diamond-cubic Ge was studied in PBE (remark: doubtful), where its longitudinal acoustic velocity (polycrystalline average) equals 4.716 km/s, its aggregate shear-wave velocity VS equals 2.789 km/s and its ΘD (elastic) equals 318.1 K. As measured, it has a longitudinal speed of sound of 5400 m/s (low frequency), a transverse speed of sound of 3.1 km/s (293 K) and a Debye temperature of 374 K (diamond, 300 K).